Task: estimate the rev-vdW-DF2 result for the reaction Rh(EtCp)(chd)* → Rh(cyclo[CH2CHCHCHCHCH])(EtCp)* + H* on Rh(211) precovered with 1.1 (EtCp) per nm² (1.78 nm² cell, chd: 1,3-cyclohexadiene).
Answer: length of the breaking C-H bond in the transition state 1.51 angstrom, transition-state imaginary-mode wavenumber with immobile slab atoms, sign dropped 850 cm⁻¹, Q_ads^TS (Bader, net) -0.38 e and ZPE correction to Ea,fwd -0.17 eV

Task: estimate the rev-vdW-DF2 result for the formation of adsorbed cyclopentadiene and H* from cyclo[CH2CH2CHCHCH]* on Ir(100).
Answer: length of the breaking C-H bond in the transition state 1.43 angstrom, transition-state imaginary-mode wavenumber with immobile slab atoms, sign dropped 702 cm⁻¹, Q_ads^TS (Bader, net) -0.10 e and ZPE correction to Ea,fwd -0.10 eV

Q: What does rev-vdW-DF2 give for adsorbed CH2CCH → adsorbed CH2CC + adsorbed H on η2-CuAl(001) with Al/Cu termination, lattice axes labelled so that b < c < a?
A: The length of the breaking C-H bond in the transition state is 1.71 angstrom, the transition-state imaginary-mode wavenumber with immobile slab atoms, sign dropped is 602 cm⁻¹, the Q_ads^TS (Bader, net) is -2.00 e and the ZPE correction to Ea,fwd is -0.16 eV.